{"formula": "CaSc4B4ON2", "sg": "P-3m1", "xc": "r²SCAN", "E_hull (compound itself excluded from the hull) [meV atom⁻¹]": 124, "atomisation energy per atom [eV/atom]": 6.20, "N(E_F) [per eV per atom]": 0.22}
{"formula": "ThCN", "sg": "C2/m", "xc": "r²SCAN", "E_form [eV/atom]": -1.14}